Computed values

Compound & Symmetry & Case & Method & Density of states within about 0.4 eV of the Fermi energy [states/eV per atom] \\
\hline
LiMgYAg intermetallic & F-43m & (1,1) superlattice & MS2 & 0.822 \\